Q: What does PBEsol on HSE06 geometries give for an oxygen dopant on an arsenic site complexed with a vacant gallium site (O<sub>As</sub>–Vac<sub>Ga</sub>) in zinc-blende gallium arsenide (F-43m) (charge 0, spin 1, about Cs symmetry, nucleus: As with 4 Ga at 2.45 to 2.48 Å, 4.11 Å from the atom with the most spin, mean of 2 alike) (remark: the isotropic part lacks core polarization; in a test radical the isotropic part was over 25% off the all-electron value)?
A: The isotropic ⁷⁵As hyperfine coupling a is 7.20 MHz and the axial ⁷⁵As hyperfine coupling b (A∥ = a + 2b) is 7.72 MHz.